Calculated properties

| crystal | system | method | average F-Zn bond length to the surface before the kick [angstrom] | pre-kick Bader charge of the kicked F [e] | average QTAIM charge of the Zn atoms directly bonded to it before the impulse [e] |
|---|---|---|---|---|---|
| rearranged form of fluorinated wurtzite ZnO(10-10), with F | recoil ejection of F from the surface, primary knock-on atom F, 1.93 Å deeper than the outermost atom, 3 F–Zn bonds to the slab, directed along the normal toward vacuum, 1.34 nm² cell, 0 K | r²SCAN | 2.07 | -0.78 | 1.35 |